DFT results

amorphous SrTiO3, reaction Ti-O + H2 → Ti-H + H-O of one molecule with one Ti-O bond, at one 1.99 Å bond picked as typical, with the attacked Ti bonded to 5 O, and the leaving O to 2 Ti and 2 Sr at angles of 86°, 97° and 101° to the bond, at the transition state / r²SCAN+rVV10 (remark: a learned potential made the glass; other bonds change too; reducing the cations instead may be far more favourable) / net charge on the attacked Ti by Bader partitioning 2.15 e / Bader charge on the leaving O atom -1.25 e / net Bader charge on the reacting molecule's attacking H -0.36 e / Bader effective charge of the H atom that undergoes transfer 0.28 e